Calculated properties

Formula, Space group, System, Method, Remark, Average volume per atom [A^3/atom]
InAu2Sb, P4/mmm, -, optB88-vdW, -, 24.0
WNb2TaSe8, Pmm2, -, rev-vdW-DF2, -, 21.8
Pb2Sn5Si3, Imm2, -, DFT-r2SCAN, -, 31.2
Y2SrBaO5, P1, -, SevenNet-l3i5+D3(BJ) (machine-learned potential), -, 16.9
hexagonal tantalum heminitride, P-31m, uniaxial [1-100] strain of +2.4%, r2SCAN+SOC, -, 13.4
Ga4Te2SeS, Pm, +2% uniaxial strain along [010], rev-vdW-DF2, -, 27.4
In3As2Sb, P-3m1, +2.4% uniaxial strain along [0001], MS-B86bl, -, 24.9
Bi8Ga3In5, C2/m, -, DFT-HSE06, -, 28.8
Al3PBi2, P4/mmm, -, DFT-HSE06, -, 21.5
Al2CuIr2MnZr2, Fmm2, (100)-plane biaxial strain: +1.5%, DFT-r2SCAN, -, 15.4
CdMg2ZnS4, P3m1, P3m1 order with 40% unlike pairs, DFT-r2SCAN, -, 22.5
AlTlHg2Cl4, Cm, -, AM05, doubtful: it relaxed to a cell whose proportions differ from the given one's by over 8%, 28.3